DFT results

## NbMoS2Se2 (space group P-6m2), P substituting for Se, 1 in 8
rev-vdW-DF2 results
near-Fermi-level density of states (DOS, window half-width ≈ 0.4 eV): 0.410 states/eV per atom

## Rh2Sn (space group Pnma), In substituting for Sn, 25% In
PBEsol results
near-Fermi-level density of states (DOS, window half-width ≈ 0.4 eV): 0.737 states/eV per atom

## NbMoGe4 (space group Pmc21), neutral Nb interstitial, 24-atom cell
rSCAN results
near-Fermi-level density of states (DOS, window half-width ≈ 0.4 eV): 0.246 states/eV per atom

## Pt2S3Te (space group P3m1), As substituting for S (site 2 of 3), 1 in 12
rVV10 results
near-Fermi-level density of states (DOS, window half-width ≈ 0.4 eV): 0.285 states/eV per atom